Calculated properties

Within HSE06+D3(BJ)-ATM, ordered YSc1.5AlIn0.5N4 (space group Pmm2, No. 25) (applied [100]–[010] shear of +1.8%) is found to have a computed energy band gap of 1.7 eV.